Computed values

DFT-PBEsol predicts that MgZr3Zn2NiAl2 (Amm2) has a Debye temperature from elastic constants of 451.1 K.

DFT (r2SCAN) predicts that BaTi2As2O (P4/mmm) has a DOS within ~0.4 eV of EF of 0.518 states/eV per atom.

HSE06@PBE gives AsBeLi (P4/nmm) a computed minimum vertical band gap of 1.966 eV.

DFT (r2SCAN) predicts that Ni2TiZr (Amm2) has a volume per atom of 15 Å^3/atom.

r2SCAN+SOC gives Cu2Sn2Zr (I4/mmm) a computed Eg of 0.0 eV.

DFT (r2SCAN) gives N5Ti2W3 (P-6m2) a volume per atom of 10 Å^3/atom.

PBEsol+SOC gives AlGaLaMn2Si (P4mm) a DOS within ~0.2 eV of EF of 0.697 states/eV per atom, a largest single-site spin moment (m_max) of 0.834 μB and a maximum on-site orbital magnetic moment (absolute value) of 0.013 μB.

optB88-vdW gives PbSn2Ta9 (C2/m) (remark: doubtful: it includes the strain energy of another functional's geometry) a ΔEf of 0.2 eV/atom.

PET-OMat-S (machine-learned potential) gives Mg6LaHf (P4/mmm) a lowest q = 0 optical phonon frequency ν_opt (minus sign if imaginary) of 33.91 cm^-1.

DFT (LDA) predicts that GeIn2S (I-42d) has a modulus of rigidity (Hill average) of 22.42 GPa, an isotropic Young's modulus in the Voigt–Reuss–Hill (VRH) scheme of 59.13 GPa, an elastic stiffness constant C11 of 70.42 GPa, an elastic stiffness constant C12 of 46.75 GPa, an elastic stiffness constant C13 of 44.39 GPa and an elastic stiffness constant C33 of 77.25 GPa.

r2SCAN+D3(BJ) gives As3PSe2Te4 (Cm) a highest phonon frequency at q = 0 for the cell used in the calculation of 269.9 cm^-1.

DFT-PBEsol predicts that B1 CCr (remark: without LO-TO splitting) has a maximum zone-center phonon frequency (no LO-TO splitting) of 486 cm^-1.

r2SCAN+SOC gives In2La5N2Sc (I4/mmm) a ΔEf of -1.0 eV/atom.

hybrid DFT (HSE06) predicts that GdNSn (P4/nmm) (at 1 GPa) has a magnetization M of 2.2 Bohr magnetons per atom.

B3PW91 predicts that HfMgN2 (R-3m) (with the lattice vectors of MgTiN2) has a computed Eg of 2.1 eV.

OFR2 gives Hg2Sn2Sr (I4/mmm) a volume per atom of 28 Å^3/atom.